Computed values

## CaNF [P4/nmm, tetragonal]
r2SCAN results
E_f: -2.37 eV/atom

## CaVC [C2/m, monoclinic]
r2SCAN results
E_f: -0.12 eV/atom

## MnTi2GeO6 [P1, triclinic]
r2SCAN+U results
E_f: -2.61 eV/atom

## CaCN2 [Pnnm, orthorhombic]
r2SCAN results
E_f: -1.00 eV/atom
experiment: CaCN2 (R-3m): formation enthalpy -85 kcal/mol (298 K)